First-principles data

Si(100)-2×1 fully covered by Br-Si-Si-Br dimers, one impact of a neutral 75 eV Ar atom, along the surface normal, aimed 0.1 Å off the outermost atom (Br), line of flight 0.10 Å from Br located 2.1 Å above the top and 0.70 Å from Si at the top, substrate at 0 K, depths positive below the host's highest atom, negative above / r²SCAN molecular dynamics (remark: one trajectory, not a mean) / projectile nearest-neighbour distance after 25 fs: 2.46 Å / projectile nearest-neighbour distance after 33.2 fs: 3.83 Å / projectile nearest-neighbour distance after 42.1 fs: 4.12 Å
TiAlN2 [I41/amd], interstitial Cl, most stable site, Cl takes a site of N and pushes that atom out, Cl next to 3 Al and 3 Ti and 5 N, host N displaced off the lattice sites, Cl taken from Cl2 gas / DFT (r2SCAN) (remark: not checked against measurements; the small cell strains the interstitial, raising its energy) / solution energy E_sol excluding zero-point energy: 7.52 eV / E_sol (with ZPE): 7.57 eV
amorphous indium gallium zinc oxide with an atomic ratio of In:Ga:Zn = 3:2:1, O atom (bonded to 2 In and 2 Ga; 3.27 Å from the defect) at an O vacancy with one H 3.5 Å away (charge -1; as H on metal; the missing O was bonded to 1 Ga and 3 Zn; the metals nearest to the vacant site are Zn at 1.5 Å, Ga at 1.7 Å, Zn at 2.0 Å, In at 3.3 Å and Ga at 3.5 Å) / DFT (r2SCAN) (remark: not checked against measurements; a learned potential made the glass; metals trap two of the electrons, and in HSE06 such forms are almost never as stable as charge +1; without the cell's charged background, about 0.2 eV higher per unit of positive charge; with the core hole its sign may differ) / initial-state O 1s core-level binding energy shift relative to the O average in the defect-free film: 0.66 eV / ΔEB(O 1s, initial state) with respect to the same site in the defect-free cell: 0.00 eV
wurtzite ZnO with Ca on 50% of the cation sites, stress-free, one quasi-random Zn24Ca24O48 cell / r²SCAN+rVV10 (remark: not checked against measurements) / electromechanical coupling factor kt²: 31.9 %
Si_1 on W(211) / RPBE (remark: the same calculation in r2SCAN+rVV10 missed its lab check on barriers) / ΔE_hop, easy direction: 0.572 eV / ΔE_hop, second easiest direction: 1.629 eV / activation energy for adatom exchange with a surface atom: 2.205 eV
a Si dangling bond (backed by three O) near the interface of SiO2 on Si(110), 4.3 Å into the amorphous SiO2 from interface 2, total charge 0, reaction: Si-H + HF → Si-F + H2 / DFT (r2SCAN) (remark: one path at one site in one model; not checked against measurements) / transition-state energy ETS referenced to the isolated neutral passivated dangling bond and HF(g): 1.25 eV / final-state energy minus the summed energies of the separate neutral passivated site and gas-phase HF molecule: -1.34 eV / reaction energy for infinitely separated reactants and products: -1.45 eV
the aqueous cleavage of the Si-H bond of Si(OH)-H on an edge of a ten-atom cage cut from silicon and capped with H, as on a (100) face (a cluster model of silicon) by F⁻ with NH4⁺, 3 further explicit waters, etchant at 1 mol/L, its parts already together, associative path / ωB97M-V/SMD//B3LYP-D4 (remark: this method missed its lab check) / ΔG‡(25 °C, largest rise from reactants or any earlier minimum): 73.5 kJ/mol / log10 k (Eyring, per bond, k in s⁻¹, 25 °C, 1 M preassociated etchant): -0.1
hydroxylated α-cristobalite SiO₂(101) (single silanols, 4.9 OH/nm²), O atom (in C4H13MoN2O; bonded to H and Mo; accepting 2 H bonds from O) of the adsorbed product of the step O-Mo(NMe2)3* + H2O → O-Mo(NMe2)2(OH)* + HNMe2 (earlier: Mo(NMe2)4 binds at O-H and loses NMe2 as HNMe2), surface coverage 0.61 nm⁻² / r²SCAN ΔSCF on r²SCAN+rVV10 geometries (remark: its lab check passed, but had no case like this; not fully relaxed in its magnetic state; the product may have lower forms) / O 1s core-level binding energy (CLBE, from the surface's pre-adsorption vacuum level, aligned to one measured peak): 537.54 eV / O 1s chemical shift referenced to the substrate's own O 1s line: -0.43 eV / O 1s BE shift from the substrate line (initial-state part only): -0.02 eV / ΔBE_final(O 1s) vs. substrate peak: -0.41 eV
amorphous GaZnO_x (Ga/Zn = 1/2), O atom (bonded to 2 Ga and 2 Zn; 3.06 Å from the defect) at an O vacancy holding two H (charge +2; as one H on metal and a hydroxyl; the missing O was bonded to 4 Zn; nearest metals Zn at 1.8 Å, Zn at 1.9 Å, Zn at 2.1 Å, Zn at 2.4 Å and Zn at 3.4 Å) / LAK on r²SCAN geometries (remark: such values missed their lab check; a learned potential made the glass) / C_Q (e²qQ/h) of ¹⁷O: 1.86 MHz
the reaction vtms* → Si(CH3)3* + CH2CH* on Al/Cu-terminated θ-CuAl2(101), vtms: vinyltrimethylsilane, SiC5H12 / harmonic transition-state theory on RPBE//rev-vdW-DF2 (remark: the surface itself rearranges; the reactant is unbound in this method, so this means little) / decadic logarithm of the forward rate coefficient in s⁻¹ at 200 °C: -2.5 / decadic logarithm of the forward rate coefficient in s⁻¹ at 300 °C: 0.0 / decadic logarithm of the forward rate coefficient in s⁻¹ at 400 °C: 1.8
anatase TiO₂ [I4₁/amd], Cr_Ti, spin state with total moment 2 μB for defect charge +2 and 1 μB for defect charge +1 / hybrid DFT (HSE06) (remark: the same atoms are lower as another defect; the spin is unsure; the host also self-traps holes; from an extrapolated curve; such barriers missed their lab check, and real ones can be far lower) / hole capture barrier Eb (classical, CCD, initial charge state q = +1): 0.05 eV / hole capture barrier from Marcus theory (initial charge state +1): 0.06 eV
activated complex in the gas-phase protolytic reaction between Pt(CH₂CHCH₂)₂ and HBr that yields Pt(CH₂CHCH₂)Br and CH₃CHCH₂, along the singlet reaction coordinate / ωB97X-D3(BJ) / bond-breaking Pt···C distance: 2.13 Å / Mayer bond order for the Pt-C bond being cleaved: 1.46 / bond-breaking H···Br distance: 1.92 Å / Mayer bond order for the H-Br bond being cleaved: 0.41 / forming Pt–Br bond length: 3.30 Å / Mayer bond order of the developing platinum–bromine bond: 0.13
Ti₂AlN [P6₃/mmc], Ir diffusion via vacancies, Al-site substitutional–vacancy pair, vacancy also on the Al site / PBEsol on r²SCAN geometries (remark: the same calculation in r2SCAN missed its lab check) / activation energy for diffusion with a frozen-in vacancy concentration: 0.89 eV
Ge in the symmetric tilt Σ3(112)/[1-10] GB of fcc Rh, one solute per 0.71 nm² of boundary area / DFT (r2SCAN) (remark: not checked against measurements) / ΔE_seg,FS from substitutional bulk Rh, solute in as-cleaved position, negative if bound: -0.97 eV
adsorbate-free GaP(110), etch step COF2(g) → COF (on 1 P) + F (on 1 Ga) (COF2 breaking its C-F bond), cell area 1.25 nm² / r²SCAN+rVV10 (remark: the saddle covers only a later part of the step) / F-C separation at the saddle point (bond broken in the reaction): 1.62 Å / ν_imag of the transition state (lower bound): 183 1/cm
ZnO [P6₃mc], Zn-site Sn at an a+c mixed threading dislocation (TMD), b = (1/3)⟨11-23⟩, u = [0001], gliding on (1-100), lowest-energy core of those found, linear defect density 1/(10.4 Å) / HSE06 on r²SCAN geometries (remark: the same calculation in r2SCAN missed its lab check in Si; may not be converged with the cell's size) / segregation energy to the dislocation with EF at VBM + 0.14 eV, sign chosen so that positive means attraction: 1.26 eV / segregation energy to the dislocation with EF at VBM + 2.45 eV, sign chosen so that positive means attraction: 1.38 eV
baddeleyite-type HfO₂, Sc_Hf–N_O, charge -1, spin 1/2, on the O site with 4 Hf at a mean 2.20 Å, about C1 symmetry, nucleus: Hf with 6 O at 2.08 to 2.24 Å and 1 N at 2.19 Å, 2.19 Å from the atom with the most spin / hybrid DFT (HSE06) (remark: this charge is never the stable one; the isotropic part lacks core polarization) / Hf-177 isotropic HFCC: -18.7 MHz / ¹⁷⁷Hf anisotropic hyperfine parameter b (A∥ = a + 2b): -0.86 MHz
4-layer stack of WSi2N4 in AbBcBbA CaAbAaC AbBcBbA BcCaCcB stacking, site order: bottom to top, uppercase = anion / r²SCAN+rVV10 (remark: not checked against measurements) / average electrostatic potential at the atoms of layer 2 relative to those of layer 1 (layers numbered from the bottom): -124.0 mV / Δne transferred upwards from layer 1 to layer 2: 2.67 ×10¹² cm⁻² / average electrostatic potential at the atoms of layer 3 relative to those of layer 2 (layers numbered from the bottom): 130.7 mV / Δne transferred upwards from layer 2 to layer 3: -2.71 ×10¹² cm⁻² / average electrostatic potential at the atoms of layer 4 relative to those of layer 3 (layers numbered from the bottom): 127.5 mV / Δne transferred upwards from layer 3 to layer 4: -2.67 ×10¹² cm⁻²
amorphous InGaZnO4 (cooled at 270 K/ps), O atom (bonded to 2 In and 1 Ga; to 2 In, 1 Ga and 1 Zn without the defect; 2.75 Å from the defect) at interstitial H (charge +1; as a hydroxyl; nearest metals Zn at 2.6 Å, In at 2.6 Å, In at 2.7 Å, Zn at 2.9 Å and Ga at 3.2 Å) / LAK on r²SCAN geometries (remark: such values missed their lab check; a learned potential made the glass; includes a lasting rearrangement of the glass) / C_Q (e²qQ/h) of ¹⁷O: 4.57 MHz
clean C54-TiSi₂(001) slab, C atom (bonded to O and S, and to Si and Ti of the surface) of intact adsorbed COS, surface coverage 0.64 nm⁻² / PBEsol ΔSCF on r²SCAN+rVV10 geometries (remark: its lab check passed, but had no case like this; the thin slab distorts; the surface is metastable, as it has a lower form; partly dissociated, with a bond stretched by over 18%) / C 1s BE (vs. EF, one-point calibration to experiment): 285.21 eV
interstitial hydrogen in amorphous gallium zinc oxide (Ga:Zn = 1:1), 162-atom cell, configuration 8 / HSE06 (relaxed in HSE06) + transition-state theory with r²SCAN prefactors (remark: a learned potential made the glass; the activation energy is too high, to judge by measurements) / Arrhenius pre-exponential of the diffusivity as log10(D0 in cm²/s), q = +1, T = 100–400 °C: -2.1
surface dissociation step RuCl₃* + * → RuCl₂* + Cl* on Al/Ru-terminated RuAl(110) / rev-vdW-DF2 (remark: this method puts whole depositions too far uphill) / ΔEr (each adsorbed species calculated separately): -0.45 eV
amorphous In-Ga-Zn oxide (In:Ga:Zn = 1:3:6), O atom (bonded to 1 Ga and 2 Zn at 1.82 to 1.91 Å), defect-free, quenched sample 7 / HSE06 on r²SCAN geometries (remark: such values missed their lab check; a learned potential made the glass) / C_Q (e²qQ/h) of ¹⁷O: 5.22 MHz
the reaction SiH3Cl* → SiH3* + Cl* on Ru/Si-terminated CsCl-type RuSi(110) precovered with 14.4 Si per nm², 0.97 nm² cell / RPBE//rev-vdW-DF2 (remark: not checked against measurements; the surface itself rearranges) / ΔEr (each adsorbed species calculated separately): -0.63 eV